When the reaction SiCl2(g) → SiCl2* (addition to dangling bonds; the Si atom bridges the two sites) at two neighbouring top atoms (bare Si and bare Si) on otherwise H-covered 4H-SiC(0001) (0.98 nm² cell) is calculated with r2SCAN+rVV10, the Si–Si interatomic distance in the product geometry, shorter of the two new bonds is 2.52 angstrom and the final-state Si–Si bond length for the longer of the two newly formed bonds is 2.52 angstrom.
When the reaction SiCl4(g) → SiCl3* + Cl* (dissociative adsorption; the two halves go to the two atoms of one dimer) at whichever two nearby dimer atoms give the lowest path (bare Si and bare Si) on clean silicon (001) surface with a 2×1 reconstruction (periodic surface cell, 2.36 nm²) is calculated with r2SCAN+rVV10, the d(Si-Si) of the new bond, product is 2.32 angstrom and the d(Cl-Si) of the new bond, product is 2.08 angstrom.
We ran r2SCAN+rVV10 on the reaction Si2H6(g) → SiH3* + SiH3* (dissociative adsorption) at the two atoms of one dimer (bare Si and bare Si) on Si(001)-(2×1) with H on the surrounding sites and one Ge atom in the nearest non-bonded equivalent top-layer site (periodic surface cell, 2.36 nm²) and found that its Si–Si interatomic distance in the product geometry, shorter of the two new bonds is 2.34 angstrom and its final-state Si–Si bond length for the longer of the two newly formed bonds is 2.34 angstrom.